DFT results

## monoclinic BiSbTe$_3$ (P2/m, no. 10), Ti-for-Bi substitution, ordered phase of the alloy
hybrid DFT (HSE06) results
remark: an unsure finite-size correction; spin-orbit coupling matters here, and is left out; less sure for a partly filled d or f shell; a charge may not be stable; this method missed its lab check
transition level above valence band (+1/0): 0.07 eV
transition level below conduction band (+1/0): 0.57 eV
transition level above valence band (0/-1): 0.62 eV
transition level below conduction band (0/-1): 0.01 eV

## the reaction N2O* → NO* + N* on Mo(110) precovered with 10.7 CO per nm², 1.12 nm² cell
harmonic transition-state theory on r2SCAN+rVV10//rev-vdW-DF2 results
remark: the same calculation in rev-vdW-DF2 missed its lab check on clean surfaces' barriers; the barrier may be too high, as the path starts above the reactants' lowest state; any barrier to entering the layer is left out
log10 of the reaction probability per collision from the gas (300 °C, if the layer doesn't block it): 0.0

## pristine tungsten (110) substrate, F atom (bonded to B, and to W of the surface; one of 3 alike) of intact adsorbed BF3, surface coverage 0.88 nm⁻²
PBEsol ΔSCF on r2SCAN+rVV10 geometries results
remark: not checked against measurements
core-level F 1s binding-energy shift (relative to F bonded to B in gaseous BF3, after adding the adsorbate-free surface's work function): -3.74 eV

## TiN (Fm-3m), open step along [11-2] on the Ti-ended (111) surface, unreconstructed, one layer high
DFT (PBEsol) results
remark: the same calculation in r2SCAN+rVV10 missed its lab check; the unreconstructed terrace may be unstable against steps
step formation energy per length (extrapolated to an isolated step from terraces 4.5 to 13.4 Å wide): -190.7 meV/Å

## reaction Ni(CH2CHCH2)(Cp)* → Ni(CH2CCH2)(Cp)* + H* on Ni-terminated δ-Ni2Si(100) (axes b < a < c) precovered with 1.9 CH2CHCH2 per nm², A = 1.05 nm²
RPBE//rev-vdW-DF2 results
remark: the layer rearranges into a higher form than its reference, and a lower one may exist; close to its periodic image, so may depend on the cell's size; DFT didn't follow the whole path
energy of the transition state relative to the gas-phase reactant: 1.94 eV

## monoclinic ZrO2 (P21/c), C on O's site next to La on Zr's site, charge 0, spin 1/2, on the O site with 4 Zr at a mean 2.21 Å, about C1 symmetry, nucleus: La with 6 O at 2.25 to 2.46 Å and 1 C at 2.57 Å, part of the defect, 2.57 Å from the atom with the most spin
r2SCAN on HSE06 geometries results
net spin on the atom (in its Voronoi cell): 0.028 electrons

## cubic Si (elemental silicon) (Fd-3m, no. 227), Si-site Ni impurity at the 90-degree Shockley partial dislocation, Burgers vector 1/6⟨112⟩, line along ⟨110⟩, glide plane (111), core structure: glide set, with the single-period reconstruction, one defect per 15.4 Å of line
DFT (r2SCAN) results
remark: this method missed its lab check; the clean core has a lower form, which was corrected for
binding energy to the dislocation (positive if they attract, Fermi level 0.08 eV above the valence band): 1.56 eV
binding energy to the dislocation (positive if they attract, Fermi level 0.59 eV above the valence band): 1.51 eV

## hexagonal TiB$_2$ (titanium diboride) (P6/mmm, no. 191), vacancy-assisted Cd migration, occupying the Ti lattice site, associated with a missing Ti atom
RPBE on r2SCAN geometries results
remark: not checked against measurements; activation energies built on it missed their lab check
migration barrier (within the (001) plane): 5.20 eV
upper bound on the migration barrier (in all three dimensions): 8.32 eV
top of the highest hop in which the guest moves (above the lowest guest-vacancy pair): 1.07 eV

## wurtzite beryllium monoxide (P6$_3$mc, no. 186), Ag$_{\mathrm{i}}$ diffusion, path: the lowest for long-range travel within one plane, charge 0
hybrid DFT (HSE06) results
remark: a rival form or path lies close; not checked against measurements
migration volume (positive if pressure raises the barrier): 3.4 Å³

## non-crystalline In-Zn oxide of metal composition In:Zn = 5:1, O atom (neighbours In at 2.12 Å (which has 6 O), In at 2.17 Å (5 O), In at 2.17 Å (5 O), In at 2.43 Å (6 O); 3.64 Å from the defect) at an O vacancy holding one H (charge +1; as H on metal; the missing O was bonded to 3 In; nearest metals In at 1.9 Å, In at 2.0 Å, In at 2.1 Å, Zn at 3.5 Å and In at 3.5 Å)
HSE06 ΔSCF on r2SCAN geometries results
remark: not checked against measurements; a learned potential made the glass; without the cell's charged background, about 0.2 eV higher per unit of positive charge
core-level O 1s binding-energy shift (relative to its element's mean in the defect-free film): -0.30 eV

## third activated complex formed as H$_3$PO$_4$ breaks the Si–N bond of Si(NH$_2$)$_2$(OH)-NHSiH$_3$ (a cluster mimicking silicon nitride) in aqueous solution, 1 further explicit water, etchant at 1 mol/L, associative path; at this point: H transfer
B3LYP-D4/C-PCM results
Si-N distance (bond to the leaving group): 1.814 Å
magnitude of the imaginary frequency: 957 cm-1

## Zr(CH$_3$)$_2$* + H* → Zr(CH$_3$)* + CH$_4$* on Al-terminated D0₂₃-ZrAl$_3$(110)
r2SCAN+rVV10//rev-vdW-DF2 results
remark: the same calculation in rev-vdW-DF2 missed its lab check; the saddle is only one stage's, and another may be higher; DFT didn't follow the whole path
activation barrier from the separately adsorbed reactants: 0.95 eV